| Formula | System | Functional | Remark | Result |
|---|---|---|---|---|
| hydroxylated (0001) surface of α-Al2O3 with a bridging OH density of 15.3 nm⁻² | reaction O-H* + MoOCl4 → O-MoOCl3* + HCl (first ligand exchange), 1.37 nm² cell | RPBE//r2SCAN+rVV10 | r2SCAN+rVV10 missed its lab check on barriers; a lower path may exist | activation barrier (largest rise from a minimum to a saddle) 0.49 eV |
| Si(100)-(2×1):H (one H per dimer atom) | reaction Si-H* + InCl3 → Si-InCl2* + HCl (ligand exchange on a hydrogen-ended surface), 1.18 nm² cell | RPBE//r2SCAN+rVV10 | not checked against measurements; a higher saddle may lie on the way; other bonds change too | activation barrier (from the adsorbed state) 1.12 eV; transition-state energy (relative to the separated reactants) 1.36 eV; reverse barrier (from the adsorbed products) 0.94 eV; overall barrier (largest rise from any state to a later one, desorption included) 1.36 eV |